tetragonal BaCa₃O₄ (P4/mmm, no. 123) | DFT-PBEsol (remark: without LO-TO splitting) | highest phonon wavenumber at q = 0 (without LO–TO splitting): 498 1/cm